Calculated properties

Ga6InP7 (P1, triclinic), neutral In self-interstitial, 28-atom simulation cell
functional: LDA
calculated widest gap near the Fermi level: 0.478 eV
calculated gap between filled and empty levels: 0.000 eV